formula & symmetry & method & result \\
\hline
orthorhombic ordered PbSe$_{0.4}$Te$_{0.6}$ & Immm & HSE & calculated minimum direct band gap 0.929 eV \\
orthorhombic ZnInNO & Pmc2$_{1}$ & PET-OMat-S (machine-learned potential) & cell volume per atom 14.2 Å³/atom \\